DFT results

Calculations on Pb4Se2TeS in #8 with HSE06 yield a highest Γ-point phonon frequency of the simulation cell of 170.0 cm⁻¹ and a ΔH_mix relative to Pb2SeTe (C2/m) and Pb2SeS (C2/m) of 6.586 meV per atom.
Calculations on Mg3Cd5C4 in #215 with HSE06 yield a highest Γ-point phonon frequency of the simulation cell of 486.4 cm⁻¹.
Calculations on Pb4Te2Br3Cl in Cm with LDA yield a highest Γ-point phonon frequency of the simulation cell of 159.1 cm⁻¹.
Calculations on VNi in #10 with SevenNet-l3i5 (machine-learned potential) (remark: doubtful: the cells may differ in a second way, such as a distortion that only some of them made, so their differences needn't come from the stated change) yield a highest Γ-point phonon frequency of the simulation cell of 272.2 cm⁻¹.
Calculations on Y2B2O4SeS in #8 with HSE06 yield a highest Γ-point phonon frequency of the simulation cell of 1522 cm⁻¹ and a ΔH_mix relative to YBO2Se (Cmc21) and YBO2S (Cmc21) of 6.019 meV per atom.
With HSE06, we obtain for MnHgCl2 in C2/m (+2.4% biaxial strain in the (010) plane, other dimensions held) (remark: doubtful: it relaxed to a cell whose proportions differ from the given one's by over 8%) a highest Γ-point phonon frequency of the simulation cell of 260.9 cm⁻¹, a maximum site-projected spin moment of 4.628 Bohr magnetons, an E_strained − E_unstrained of 1.956 meV per atom and a ⟨σ_∥⟩ (tension positive) of 0.398 GPa.
Calculations on Y2H2TeSe3 in Pm with r2SCAN+D3(BJ) yield a highest Γ-point phonon frequency of the simulation cell of 2375 cm⁻¹ and a ΔH_mix relative to YHSe2 (P21/m) and YHTe2 (P21/m) of 27.40 meV per atom.
With r2SCAN, we obtain for NaAgCdGeSe4 in I-4 a highest Γ-point phonon frequency of the simulation cell of 273.4 cm⁻¹.
Calculations on SrCa2PbTe3Se in #6 with r2SCAN yield a highest Γ-point phonon frequency of the simulation cell of 204.6 cm⁻¹ and a ΔH_mix relative to SrCa2PbTe4 (P2/m) and SrCa2PbSe4 (P2/m) of 20.12 meV per atom.
Calculations on Fe9SnSi2 in #71 with r2SCAN (remark: doubtful) yield a highest Γ-point phonon frequency of the simulation cell of 322.1 cm⁻¹.
Calculations on SiTe2 in #15 with r2SCAN+D3(BJ) yield a highest Γ-point phonon frequency of the simulation cell of 413.4 cm⁻¹.
With PET-MAD-S 1.6 (machine-learned potential), we obtain for Hf3MoW2N6 in #155 a highest Γ-point phonon frequency of the simulation cell of 571.5 cm⁻¹.
Calculations on Zn2HfTiN4 in #10 with HSE06 yield a highest Γ-point phonon frequency of the simulation cell of 706.8 cm⁻¹.
With HSE06, we obtain for Sn4AsIBr4 in #8 a highest Γ-point phonon frequency of the simulation cell of 165.2 cm⁻¹ and a ΔH_mix relative to Sn4AsI5 (C2/m) and Sn4AsBr5 (C2/m) of 1.078 meV per atom.
Calculations on AuAgIn4 in #123 with MACE-MPA-0 (machine-learned potential) yield a highest Γ-point phonon frequency of the simulation cell of 133.9 cm⁻¹.
With r2SCAN, we obtain for ZnCdAs2P2 in #1 a highest Γ-point phonon frequency of the simulation cell of 378.1 cm⁻¹ and a ΔH_mix relative to CdAsP (I212121) and ZnAsP (I212121) of -3.574 meV per atom.
With r2SCAN, we obtain for Ti2N2O in #69 a highest Γ-point phonon frequency of the simulation cell of 874.1 cm⁻¹.
With PBEsol, we obtain for NiAu4 in #87 a highest Γ-point phonon frequency of the simulation cell of 173.5 cm⁻¹.
Calculations on AgZnAlTe3 in #1 with HSE06 yield a highest Γ-point phonon frequency of the simulation cell of 333.4 cm⁻¹.
Calculations on Ta4NbMo2 in #65 with HSE12 (remark: doubtful: differences from other cells or methods may come from unequal k-meshes, smearings or other settings) yield a highest Γ-point phonon frequency of the simulation cell of 329.7 cm⁻¹.
With PET-OMAD-S (machine-learned potential), we obtain for MgCu2Al in #12 a highest Γ-point phonon frequency of the simulation cell of 317.8 cm⁻¹.
Calculations on TiSnO4 in #109 with HSE12s yield a highest Γ-point phonon frequency of the simulation cell of 824.0 cm⁻¹ and a ΔH_mix relative to SnO2 (P42/mnm) and TiO2 (P42/mnm) of 41.55 meV per atom.
Calculations on Na2SnCl6 in #162 with PBEsol yield a highest Γ-point phonon frequency of the simulation cell of 295.1 cm⁻¹.
With MACE-MPA-0 (machine-learned potential), we obtain for SrPbO3 in #140 a highest Γ-point phonon frequency of the simulation cell of 639.8 cm⁻¹.
Calculations on Se in #20 with rVV10 yield a highest Γ-point phonon frequency of the simulation cell of 262.9 cm⁻¹.
With PBEsol, we obtain for Cu2CrScO4 in #10 (same cell size and shape as Cu2CrGaO4) a highest Γ-point phonon frequency of the simulation cell of 780.0 cm⁻¹ and a maximum site-projected spin moment of 2.435 Bohr magnetons.
Calculations on Al3GaP2AsSb in #25 with HSE06 yield a highest Γ-point phonon frequency of the simulation cell of 410.2 cm⁻¹ and a ΔH_mix relative to Ga4P2AsSb (Pmm2) and Al4P2AsSb (Pmm2) of 10.02 meV per atom.
With PET-MAD-S 1.6 (machine-learned potential), we obtain for VMo3Cu4Al4 in #107 a highest Γ-point phonon frequency of the simulation cell of 318.0 cm⁻¹ and a ΔH_mix relative to VCuAl (P4/nmm) and MoCuAl (P4/nmm) of -3.428 meV per atom.
Calculations on Mg2SiGeO6 in C2/m with HSE06 yield a highest Γ-point phonon frequency of the simulation cell of 801.9 cm⁻¹ and a ΔH_mix relative to MgSiO3 (Cmcm) and MgGeO3 (Cmcm) of 9.499 meV per atom.
Calculations on Rb2MnI4 in #139 ((001) in-plane biaxial strain of -2.25%, no out-of-plane cell relaxation) with MACE-MPA-0 (machine-learned potential) yield a highest Γ-point phonon frequency of the simulation cell of 162.6 cm⁻¹, an E_strained − E_unstrained of 5.261 meV per atom and a ⟨σ_∥⟩ (tension positive) of -0.836 GPa.
With PET-MAD-S 1.6 (machine-learned potential), we obtain for Rb2K3NaF6 in #5 a highest Γ-point phonon frequency of the simulation cell of 342.3 cm⁻¹.
Calculations on RaCaBr4 in C2/m with PBEsol yield a highest Γ-point phonon frequency of the simulation cell of 170.5 cm⁻¹.